First-principles data

With r2SCAN, we obtain for an O atom (bonded to 1 In, 1 Ga and 2 Zn; to 1 In, 1 Ga and 1 Zn without the defect; 2.51 Å from the defect) at an O vacancy holding one H (charge -1; as H on metal; the missing O was bonded to 3 In and 1 Zn; nearest metals In at 2.1 Å, Zn at 2.3 Å, In at 2.5 Å, In at 2.8 Å and Ga at 3.0 Å) in non-crystalline InGaZnO4 (remark: not checked against measurements; a learned potential made the glass; it may ionize in a larger cell; metals trap two of the electrons, and in HSE06 such forms are almost never as stable as charge +1; includes a lasting rearrangement of the glass; without the cell's charged background, about 0.2 eV higher per unit of positive charge; with the core hole its sign may differ) a ΔEB(O 1s, initial state) with respect to the pristine-film O average of 0.26 eV and an O 1s binding energy shift without final-state effects, relative to the same atom in the absence of the defect of 0.48 eV.